According to PBEsol, AgCu3In (P-1) (remark: without LO-TO splitting) has a highest optical phonon frequency at Γ of 283 1/cm. According to SevenNet-l3i5 (machine-learned potential), yttrium palladium selenide (Y2PdSe) (R-3m, rhombohedral) (remark: without LO-TO splitting) has a highest optical phonon frequency at Γ of 150 1/cm. At the PBEsol level, the Mg-In-Sn compound MgIn3Sn2 (Cmmm, orthorhombic) (remark: without LO-TO splitting) shows a highest optical phonon frequency at Γ of 162 1/cm. At the PBEsol level, the Mn-Ni compound MnNi2 (I41/amd, tetragonal) (remark: without LO-TO splitting) shows a highest optical phonon frequency at Γ of 309 1/cm. According to PET-MAD-S 1.6 (machine-learned potential), V6W5Mo (Immm) (remark: without LO-TO splitting) has a highest optical phonon frequency at Γ of 284 1/cm. At the PET-MAD-S 1.6 (machine-learned potential) level, Mg2Cd3Se2Te3 (Cm) (remark: without LO-TO splitting) shows a highest optical phonon frequency at Γ of 282 1/cm. According to PET-OMat-S (machine-learned potential), the La-Zr-Sn compound LaZr2Sn (Cmcm, orthorhombic) (remark: without LO-TO splitting) has a highest optical phonon frequency at Γ of 192 1/cm. At the EAM (force field) level, the Au-Ag compound Au5Ag2 (C2/c, monoclinic) (remark: without LO-TO splitting) shows a highest optical phonon frequency at Γ of 153 1/cm. According to MACE-MPA-0 (machine-learned potential), calcium scandium hafnium arsenide (Ca3Sc2HfAs6) (C2/m, monoclinic) (remark: without LO-TO splitting) has a highest optical phonon frequency at Γ of 216 1/cm. At the PBEsol level, Co2Pd3Ni2 (R3m) (remark: without LO-TO splitting) shows a highest optical phonon frequency at Γ of 288 1/cm. At the PET-MAD-S 1.6+D3(BJ) (machine-learned potential) level, Mo2SSeTe2 (C2/m, monoclinic) (remark: without LO-TO splitting) shows a highest optical phonon frequency at Γ of 370 1/cm. According to PBEsol, sodium aluminum selenide (NaAlSe2) (I-42d, tetragonal) (remark: without LO-TO splitting) has a highest optical phonon frequency at Γ of 379 1/cm.